Computed values

| crystal | symmetry | case | method | remark | result |
|---|---|---|---|---|---|
| CuNiVO4 | P-1 | - | r²SCAN+U | - | rigidity modulus 29 GPa; tensile modulus 72 GPa |
| Ac2SeS | R-3m | - | r²SCAN | - | mass per unit volume 7.83 g/cm^3; cohesive energy per atom 5.36 eV per atom; electronic density of states at the Fermi level N(EF) 0.438 per eV per atom |
| ZrCuSiAs | P4/nmm | He_i center | r²SCAN | in a cell of 16 atoms | binding energy Eb of one inserted He atom -2.56 eV; relaxation volume of one He interstitial 12.1 Å³ |
| Pd-Ga-Al compound Pd4GaAl4 | P-4c2 | - | r²SCAN | - | rigidity modulus 24 GPa; tensile modulus 68 GPa |